Computed values

## Ru₆TaTi₅(001) surface (space group Immm, No. 71), thickness t = 19.5 Å
r2SCAN+SOC results
electron work function: 4.51 eV

## NiLa₃Si₃(010) surface (space group Imm2, No. 44), thickness t = 10.8 Å
DFT-LDA results
electron work function: 3.67 eV

## RuCaP(100) surface (space group P4/nmm, No. 129), thickness t = 12.1 Å
r2SCAN meta-GGA results
electron work function: 2.96 eV

## BaGa (space group I4/mmm), (100) surface, 3.7 Å film
v2-sregTM results
electron work function: 3.45 eV

## MoW(100) surface (space group P4/nmm, No. 129), thickness t = 11.1 Å
GGA-PBEsol results
electron work function: 4.71 eV

## CrTi₄N₅(110) surface (space group I4/mmm, No. 139), thickness t = 8.4 Å
HISS results
remark: not the ground state
electron work function: 2.76 eV

## Cu₄AuY₅(110) surface (space group P4/mmm, No. 123), thickness t = 9.8 Å
HSEsol results
electron work function: 3.25 eV

## Sn₂Ag₂Ba(100) surface (space group I4/mmm, No. 139), thickness t = 9.6 Å
MS-B86bl results
electron work function: 3.54 eV